Calculated properties

crystal  space group  system  observed  method  result
monoclinic palladium zinc silicide Pd9Zn9Si2  P21/c, monoclinic  -  -  DFT (r2SCAN)  net magnetic moment 0.00 μB/atom
PtAg2  Cmcm  (001) surface  -  r²SCAN+rVV10  surface energy 1.43 J/m2
AgBi15O8F32  P1  (001) surface  -  r²SCAN+rVV10  surface energy 0.53 J/m2
rhombohedral ordered MgHf0.5Zr0.5O3  R3, rhombohedral  -  -  hybrid DFT (HSE06)  formation energy -3.23 eV/atom
orthorhombic B6AsP5  C222, orthorhombic  (110) face, terminated at a different atomic plane  -  DFT (r2SCAN)  surface energy 2.64 J/m2
NaLa4Pd15  R-3m  interstitial H  -  DFT (r2SCAN)  binding energy of one added H atom 0.53 eV; volume that one added H atom takes up 3.5 Å³; change of the cell's net moment with one H atom added 0.00 μB
rhombohedral K3Pd8Hg intermetallic  R3m, rhombohedral  -  -  DFT (r2SCAN)  energy above competing phases 47 meV/atom; states at Fermi level 0.71 per eV per atom
orthorhombic scandium copper germanide Sc2CuGe  Amm2, orthorhombic  -  -  DFT (r2SCAN)  volume 18.6 Å³/atom
triclinic SrMn3InAl7Te16  P1, triclinic  -  -  hybrid DFT (HSE06)  net magnetic moment 0.00 μB/atom
cubic strontium lead selenide SrPbSe2  Fd-3m, cubic  Sr-site Na (Na(Sr))  -  r²SCAN, against HSE06's band edges  peak of the defect's emission 1.86 eV; defect's classical barrier to capture 1.84 eV
zinc aluminate spinel  Fd-3m, cubic  -  -  hybrid DFT (HSE06)  calculated least direct gap 6.04 eV
monoclinic Ag2CdGeSe4  Pc, monoclinic  neutral vacant Ge site (Va(Ge)), μ_Ge at the Ge-rich limit  -  r²SCAN+rVV10  formation energy 3.15 eV
HfGe2O6  P-31m  -  -  DFT (PBEsol)  static dielectric constant 19.4
monoclinic K2VSeO5F  P21/c, monoclinic  -  -  DFT (r2SCAN)  hole self-trapping energy 0.98 eV; depth of the self-trapped hole's level 2.58 eV
hexagonal Ta4GeC3  P63/mmc, hexagonal  (10-10) face  -  DFT (r2SCAN)  work function 3.65 eV
rhombohedral NiSiF6 (nickel(II) hexafluorosilicate)  R-3, rhombohedral  -  -  r²SCAN+U+rVV10  density 4.00 g/cm³; energy above competing phases -42 meV/atom
hexagonal silver antimonide Ag3Sb  P63/mmc, hexagonal  -  Ag3Sb (dyscrasite): density 9.74 g/cm³  DFT (PBEsol)  density 9.92 g/cm³; energy above competing phases 18 meV/atom; states at Fermi level 0.28 per eV per atom
orthorhombic ordered ZrCuGe0.5Si0.5  Cmcm, orthorhombic  -  -  DFT (r2SCAN)  shear modulus 93 GPa; Young's modulus 229 GPa
rhombohedral yttrium hafnium phosphide Y6Hf7P14  R-3, rhombohedral  (21-34) face  -  DFT (r2SCAN)  work function 3.79 eV
ScSbO4  P21/c  -  -  r²SCAN+rVV10  shear modulus 104 GPa; Young's modulus 265 GPa
cubic barium gallium technetium oxide Ba4Ga3TcO12  Im-3m, cubic  ion: H, by: interstitial, directions: 3  -  r²SCAN (on a learned potential's structures, which DFT didn't relax again where its forces were small, with any size correction from that potential's own relaxations)  migration barrier for interstitial H in all three directions 0.22 eV
trigonal Zr30BeIn4CBi18  P31m, trigonal  -  -  DFT (r2SCAN)  volume 22.6 Å³/atom
orthorhombic LiGdSi2N4  Pca21, orthorhombic  -  -  r²SCAN+U, at the ground state's structure  estimated depth of Ce³⁺'s 5d level below the conduction band 0.73 eV
cubic yttrium bismuth sulfide Y3BiS6  Ia-3, cubic  -  -  DFT (r2SCAN)  bulk modulus 66 GPa